Q: What does DFT-r2SCAN give for regular Al–O bond, near-interface, Al₂O₃ on Si(001) (1.8 Å into the amorphous Al2O3 from interface 1, the upper (001) face of Si against Al2O3, total charge 0, reaction: Al-O + H2O → Al-OH + H-O) (remark: one path at one site in one model; an end point may not be fully relaxed; the path dips below its start; not checked against measurements)?
A: The reaction energy (final less initial state) is -0.43 eV.

Task: estimate the DFT-r2SCAN result for an intact Si–O bond near the interface between SiO₂ and Si(001) (0.7 Å into the amorphous SiO2 from interface 1, total charge 0, reaction: among the atoms of Si-O + HCl, a step that breaks Cl-H and forms Si-Cl and O-H) (remark: one path at one site in one model; not checked against measurements).
Answer: reaction energy (final less initial state) 1.48 eV

Q: What does DFT-HSE06 give for a normal Hf-O bond in the near-interface region of HfO₂ on GaN(0001) (1.4 Å into the amorphous HfO2 from interface 1, the Ga face, (0001), of GaN against HfO2, total charge 0, reaction: among the atoms of Hf-O + H2, a step that breaks H-H and forms O-H, Hf-H and Hf-H) (remark: one path at one site in one model; not checked against measurements)?
A: The reaction energy (final less initial state) is -0.13 eV.

Task: estimate the DFT-r2SCAN result for an O vacancy near the interface of amorphous HfO2 on amorphous SiO2 (model 2) (5.4 Å into the amorphous HfO2 from interface 1, total charge 0, reaction: among the atoms of the O vacancy + H2, a step that breaks Hf-H, Hf-H, Hf-H and Hf-O and forms Hf-H, Hf-H, Hf-O, Hf-H and Hf-O) (remark: one path at one site in one model; not checked against measurements).
Answer: reaction energy (final less initial state) -0.02 eV